pristine Al(110) after an uptake of 2.2 Br atoms nm⁻², recoil ejection of Br from the surface, kick along the outward normal to the Br atom, which has 1 Br-Al bond to the surface and is outermost, 0.90 nm² cell at 0 K, one trajectory after a recoil of 3.346 eV, the departing fragment being the kicked atoms with any ligands that hung on them, less any that have broken away
functional: r²SCAN molecular dynamics
force opposing the fragment's departure at 21.57 fs: 1.90 eV/Å
force opposing the fragment's departure at 40.65 fs: 1.92 eV/Å
force opposing the fragment's departure at 71.81 fs: 2.05 eV/Å
force opposing the fragment's departure at 124.84 fs: -3.70 eV/Å
force opposing the fragment's departure at 156 fs: 1.91 eV/Å
force opposing the fragment's departure at 239.95 fs: -3.72 eV/Å